Calculated properties

Within r2SCAN+SOC, BaSrAgBi (F-43m) is found to have a valence spin splitting of 41 meV, a valence spin splitting coefficient α of 1.4 eV Å and a conduction spin splitting of 0.00 meV.
Within r2SCAN+U, Fe2OF3 (C2) is found to have a volume of 12 Å³ per atom.
Within DFT-r2SCAN, PdAu6In (Amm2) is found to have a permittivity at 633 nm (ε1) of -12 and a permittivity at 633 nm (ε2) of 12.
Within DFT-r2SCAN, Rb2KZnF6 (I4/m) is found to have a mean interband ε2 from 800 to 2500 nm of 0.62.
Within DFT-r2SCAN, YMg2Au4Al (R-3m) is found to have a mean Bader basin volume (Y) of 15.6 Å³, a mean Bader basin volume (Mg) of 5.9 Å³, a mean Bader basin volume (Au) of 28.9 Å³ and a mean Bader basin volume (Al) of 8.0 Å³.
Within DFT-r2SCAN, Ba2PdPt3 (R-3m) is found to have an absorption of a small sphere in water (400 to 700 nm) of 17 μm²/μm³ and an absorption of a small sphere in water (700 to 1350 nm) of 3.6 μm²/μm³.
SrLa3Rh4O12 (Pm) was studied in DFT-r2SCAN, where its elastic constant (C46) equals -2.7 GPa.
Cu4TiSe4 (I-42m) was studied in DFT-r2SCAN, where its shear modulus equals 32.4 GPa, its Young's modulus equals 84.1 GPa, its Poisson ratio equals 0.30, its density equals 5.78 g/cm³, its hydrostatic bulk modulus equals 69.0 GPa and its universal anisotropy index equals 0.18.